Computed values

When Ce2VWN6 (space group P21/c) is calculated with hybrid DFT (HSE06), the calculated band gap is 0.0 eV.

We ran hybrid DFT (HSE06) on PuBr3·6H2O (space group P2/c, No. 13) and found that its calculated band gap is 3.6 eV.

When aragonite CaCO3 (space group Pnma) is calculated with hybrid DFT (HSE06), the calculated band gap is 6.2 eV.

When MgK2HF3 (space group Immm, No. 71) is calculated with DFT (r2SCAN), the calculated band gap is 5.5 eV.

We ran r²SCAN+U on Ni2RaF6 (space group P-31m, No. 162) and found that its calculated band gap is 5.3 eV.

When C48H20Cl4 (space group P-1) is calculated with hybrid DFT (HSE06), the calculated band gap is 2.7 eV.

We ran DFT (r2SCAN) on Ir3La2Si5 (space group Ibam, No. 72) and found that its calculated band gap is 0.0 eV.

We ran hybrid DFT (HSE06) on PdCs2ClF3 (space group Amm2, No. 38) and found that its calculated band gap is 3.9 eV.

We ran hybrid DFT (HSE06) on In3TeSe3 (space group R-3, No. 148) and found that its calculated band gap is 0.0 eV.

We ran hybrid DFT (HSE06) on K2MoO2S2 (space group C2/c) and found that its calculated band gap is 2.8 eV.

We ran hybrid DFT (HSE06) on In2Se5 (space group Cc, No. 9) and found that its calculated band gap is 1.9 eV.

When Y4Ni2C5 (space group Pmm2) is calculated with DFT (r2SCAN), the calculated band gap is 0.0 eV.

We ran DFT (r2SCAN) on RhPdSe3 (space group R-3, No. 148) and found that its calculated band gap is 0.0 eV.

When Li6NiFeC2O14P2 (space group Pm, No. 6) is calculated with hybrid DFT (HSE06), the calculated band gap is 3.5 eV.

We ran DFT (r2SCAN) on ScTaFe4 (space group F-43m) and found that its calculated band gap is 0.0 eV.

When MnCdCs2Cl6 (space group Fm-3m, No. 225) is calculated with hybrid DFT (HSE06), the calculated band gap is 3.3 eV.